Simulation summary

## Pt4SSe3Te4, two-dimensional structure
r2SCAN meta-GGA results
remark: doubtful
electron effective mass: 2.14 m_e

## Al4NiTi (space group No. 38)
DFT (PBEsol) results
electronic DOS in a window of about ±0.2 eV centered on the Fermi energy: 0.545 states/eV per atom